Calculated properties

Cu1 Ga1 Ir1 Ta1 (space group F-43m, cubic) was studied in r2SCAN (remark: elastically unstable), where its stiffness matrix element C11 equals 210 GPa, its stiffness matrix element C12 equals 233 GPa and its stiffness matrix element C44 equals 84.6 GPa.
Within r2SCAN, Ir1 Ni1 Ti4 (space group P4/mmm, tetragonal) is found to have a stiffness matrix element C11 of 299 GPa, a stiffness matrix element C12 of 105 GPa, a stiffness matrix element C13 of 130 GPa, a stiffness matrix element C33 of 219 GPa, a stiffness matrix element C44 of 94.1 GPa and a stiffness matrix element C66 of 78.5 GPa.
Ca5 Ge2 Si1 (space group I4/mcm, tetragonal) was studied in r2SCAN, where its stiffness matrix element C11 equals 87.9 GPa, its stiffness matrix element C12 equals 24.6 GPa, its stiffness matrix element C13 equals 25.2 GPa, its stiffness matrix element C33 equals 59.3 GPa, its stiffness matrix element C44 equals 29.3 GPa and its stiffness matrix element C66 equals 46.2 GPa.
F6 Hf1 K2 (space group C2/c, monoclinic) was studied in r2SCAN, where its stiffness matrix element C46 equals -6.8 GPa.
Within r2SCAN, ScZrPt4Si2 (space group Amm2) is found to have a stiffness matrix element C44 of 85.6 GPa, a stiffness matrix element C55 of 69.6 GPa and a stiffness matrix element C66 of 93.2 GPa.
Al1 Cu1 Pr1 (space group P-62m, hexagonal) was studied in r2SCAN, where its stiffness matrix element C11 equals 98.7 GPa, its stiffness matrix element C12 equals 47.4 GPa, its stiffness matrix element C13 equals 64.4 GPa, its stiffness matrix element C33 equals 117 GPa and its stiffness matrix element C44 equals 48.5 GPa.
Within r2SCAN, Ca1 Ga1 La1 Ni1 (space group Amm2, orthorhombic) is found to have a stiffness matrix element C44 of 24.8 GPa, a stiffness matrix element C55 of 22.3 GPa and a stiffness matrix element C66 of 19.0 GPa.
SiTe2 (space group Ibam) was studied in r2SCAN+rVV10, where its stiffness matrix element C11 equals 17.5 GPa, its stiffness matrix element C12 equals 9.9 GPa, its stiffness matrix element C13 equals -1.2 GPa, its stiffness matrix element C22 equals 16.4 GPa, its stiffness matrix element C23 equals 5.5 GPa and its stiffness matrix element C33 equals 71.7 GPa.
Within r2SCAN+U, Ni3VO4(AsO4) (space group C2/m) is found to have a stiffness matrix element C11 of 264 GPa, a stiffness matrix element C12 of 93.7 GPa, a stiffness matrix element C13 of 98.9 GPa, a stiffness matrix element C22 of 234 GPa, a stiffness matrix element C23 of 98.9 GPa and a stiffness matrix element C33 of 242 GPa.
Within r2SCAN+rVV10, Sr3Ni2Sb4 (space group C2/m) is found to have a stiffness matrix element C44 of 32.1 GPa, a stiffness matrix element C55 of 33.6 GPa, a stiffness matrix element C66 of 25.2 GPa, a stiffness matrix element C15 of -11.4 GPa, a stiffness matrix element C25 of -8.7 GPa and a stiffness matrix element C35 of -12.2 GPa.
Sr2Hf3S8 (space group C2/m) was studied in r2SCAN+rVV10, where its stiffness matrix element C11 equals 89.7 GPa, its stiffness matrix element C12 equals 28.8 GPa, its stiffness matrix element C13 equals 44.5 GPa, its stiffness matrix element C22 equals 94.7 GPa, its stiffness matrix element C23 equals 49.7 GPa and its stiffness matrix element C33 equals 103 GPa.
As2 Ba1 O8 Sr2 (space group R-3m, rhombohedral) was studied in r2SCAN, where its stiffness matrix element C11 equals 133 GPa, its stiffness matrix element C12 equals 52.7 GPa, its stiffness matrix element C13 equals 57.7 GPa, its stiffness matrix element C33 equals 188 GPa, its stiffness matrix element C44 equals 40.0 GPa and its stiffness matrix element C14 equals -8.3 GPa.
Within r2SCAN, CuGa5S8 (space group C2) is found to have a stiffness matrix element C11 of 103 GPa, a stiffness matrix element C12 of 39.7 GPa, a stiffness matrix element C13 of 11.3 GPa, a stiffness matrix element C22 of 81.9 GPa, a stiffness matrix element C23 of 39.3 GPa and a stiffness matrix element C33 of 103 GPa.
Within r2SCAN, Pt5 Zn6 (space group Immm, orthorhombic) is found to have a stiffness matrix element C11 of 268 GPa, a stiffness matrix element C12 of 143 GPa, a stiffness matrix element C13 of 81.1 GPa, a stiffness matrix element C22 of 265 GPa, a stiffness matrix element C23 of 128 GPa and a stiffness matrix element C33 of 243 GPa.
K2PbRh2O6 (space group C2/m) was studied in r2SCAN, where its stiffness matrix element C46 equals 10.3 GPa.
B2 In1 Mn1 O6 (space group P-1, triclinic) was studied in r2SCAN+U, where its stiffness matrix element C44 equals 71.1 GPa, its stiffness matrix element C55 equals 70.3 GPa, its stiffness matrix element C66 equals 99.1 GPa, its stiffness matrix element C14 equals -31.4 GPa, its stiffness matrix element C15 equals -19.6 GPa and its stiffness matrix element C16 equals 21.2 GPa.